DFT results

PtAl2 [Fm-3m], free-standing 1.88 nm thick (110) film, 9 atomic layers by PBEsol on rescaled r²SCAN geometries (remark: this method missed its lab check on elements' work functions) -> WF 4.58 eV